Compound, Symmetry, Method, Result, measured
La3InTe2, Immm, r2SCAN+rVV10, density 6.34 g/cm^3; formation energy with respect to competing phases 26 meV/atom; E_coh 4.82 eV per atom; total density of states (TDOS) at E_F 0.30 per eV per atom, -
Pr2NdSi2, P4/mbm, r2SCAN, density 5.94 g/cm^3; formation energy with respect to competing phases -3 meV/atom; total density of states (TDOS) at E_F 0.67 per eV per atom, -
Ta4FeSi, P4/mcc, r2SCAN, density 13.99 g/cm^3; formation energy with respect to competing phases 43 meV/atom; E_coh 7.17 eV per atom; total density of states (TDOS) at E_F 0.69 per eV per atom, -
Gd3CuO6, P-1, r2SCAN+U, density 7.84 g/cm^3; formation energy with respect to competing phases 27 meV/atom, -
Pt7SnSi2, I4/mmm, r2SCAN, density 16.21 g/cm^3; formation energy with respect to competing phases 5 meV/atom; E_coh 5.86 eV per atom; total density of states (TDOS) at E_F 0.33 per eV per atom, -
Mg2SeS, R-3m, r2SCAN, density 3.50 g/cm^3; formation energy with respect to competing phases 20 meV/atom; E_coh 3.78 eV per atom, -
Ca23Hf4GeO32, Cm, r2SCAN, density 4.24 g/cm^3; formation energy with respect to competing phases 47 meV/atom; E_coh 6.07 eV per atom, -
Ni3Si4, C2/m, r2SCAN, density 5.48 g/cm^3; formation energy with respect to competing phases 60 meV/atom; E_coh 5.02 eV per atom; total density of states (TDOS) at E_F 0.32 per eV per atom, -
NpH3CPO5, P-1, r2SCAN+rVV10, density 4.21 g/cm^3; formation energy with respect to competing phases 210 meV/atom; E_coh 5.22 eV per atom, -
ScReAl, Cmcm, r2SCAN, density 8.33 g/cm^3; formation energy with respect to competing phases 8 meV/atom; E_coh 5.53 eV per atom; total density of states (TDOS) at E_F 0.59 per eV per atom, -
CsIOF4, Pnma, r2SCAN, density 4.06 g/cm^3; formation energy with respect to competing phases -61 meV/atom; E_coh 3.09 eV per atom, -
2H-NbS2, -, r2SCAN+rVV10, density 4.37 g/cm^3; formation energy with respect to competing phases 1 meV/atom, density = 4.41 g/cm³ (hexagonal)
BiMg2VO6, Cmcm, r2SCAN, density 5.08 g/cm^3; formation energy with respect to competing phases 7 meV/atom; E_coh 5.21 eV per atom, "density = 5.093 g/cm³ (single crystal, calculated from X-ray cell, single-crystal X-ray diffraction)"
Co2P2O7, C2/m, r2SCAN, density 4.10 g/cm^3; E_coh 5.26 eV per atom, -
Cd2ZnS3, Imm2, r2SCAN, density 4.59 g/cm^3; formation energy with respect to competing phases 12 meV/atom, -
Co2InSn, Fm-3m, r2SCAN, density 9.73 g/cm^3; formation energy with respect to competing phases 197 meV/atom; E_coh 3.58 eV per atom; total density of states (TDOS) at E_F 0.33 per eV per atom, -
LaNi2In2, C2/m, r2SCAN, density 7.85 g/cm^3; formation energy with respect to competing phases -8 meV/atom; E_coh 4.05 eV per atom; total density of states (TDOS) at E_F 0.56 per eV per atom, -
Sc2OsZn, Fm-3m, r2SCAN, density 8.35 g/cm^3; formation energy with respect to competing phases 24 meV/atom; E_coh 4.89 eV per atom; total density of states (TDOS) at E_F 0.45 per eV per atom, -
InAsO3, Pnma, r2SCAN, density 6.30 g/cm^3; formation energy with respect to competing phases 42 meV/atom; E_coh 4.25 eV per atom, -
Mn4C, Pm-3m, r2SCAN, density 6.02 g/cm^3; formation energy with respect to competing phases -29 meV/atom; E_coh 4.18 eV per atom; total density of states (TDOS) at E_F 0.42 per eV per atom, -
Sr7MnAl16Si16O64, P-3, r2SCAN, density 3.05 g/cm^3; formation energy with respect to competing phases 19 meV/atom; E_coh 6.38 eV per atom, -
Cu2MoO4(SeO3), P21/c, r2SCAN+U+rVV10, density 4.69 g/cm^3; formation energy with respect to competing phases 19 meV/atom, "density = 4.607 g/cm³ (calculated from unit cell, X-ray)"
CaLaNi2, Amm2, r2SCAN, density 5.51 g/cm^3; formation energy with respect to competing phases 40 meV/atom; E_coh 4.00 eV per atom; total density of states (TDOS) at E_F 0.71 per eV per atom, -
pyrochlore La2Hf2O7, -, r2SCAN, density 7.95 g/cm^3; formation energy with respect to competing phases -69 meV/atom; E_coh 7.54 eV per atom, density = 7.84 g/cm³ (pyrochlore)
MgZr3O, Cmcm, PBEsol, density 5.78 g/cm^3; formation energy with respect to competing phases 83 meV/atom; total density of states (TDOS) at E_F 0.57 per eV per atom, -
YAg3Cl6, C2/m, r2SCAN, density 4.09 g/cm^3; formation energy with respect to competing phases 15 meV/atom; E_coh 3.47 eV per atom, -
ZrTiTe4, P2/m, optB86b-vdW, density 6.39 g/cm^3; formation energy with respect to competing phases 12 meV/atom; total density of states (TDOS) at E_F 0.42 per eV per atom, -
Zn2GeO4, P4122, r2SCAN, density 6.11 g/cm^3; formation energy with respect to competing phases -29 meV/atom; E_coh 4.35 eV per atom, Zn2GeO4 (R-3): density = 4.823 g/cm³
Sb8O(NO3)(PO4)7, Cm, rev-vdW-DF2, density 4.32 g/cm^3; formation energy with respect to competing phases 62 meV/atom, -
Li2CrO3, C2/c, r2SCAN+U, density 3.19 g/cm^3; formation energy with respect to competing phases 3 meV/atom, -
Ca3Ni8In4, P63mc, PBEsol, density 6.91 g/cm^3; formation energy with respect to competing phases 2 meV/atom; total density of states (TDOS) at E_F 0.68 per eV per atom, -
Cu4Ge, I4/m, OFR2, density 9.06 g/cm^3; total density of states (TDOS) at E_F 0.26 per eV per atom, -